Within r2SCAN meta-GGA, the (10-17) surface of Mn3FeCo4Sb2 [R-3m] is found to have a surface energy of 1.68 J/m2.